DFT results

* GaInMo2O8 in Imm2, #44: DFT-PBEsol DOS near EF (about ±0.4 eV) 0.385 states/eV per atom, electron spin polarization in an energy window around EF 38.03 %, Voigt–Reuss–Hill shear modulus 76.72 GPa, VRH-averaged elastic modulus E 204.9 GPa, largest normal-mode wavenumber at the simulation cell's Brillouin-zone center 722.5 1/cm, max. atomic spin moment ms 0.673 μB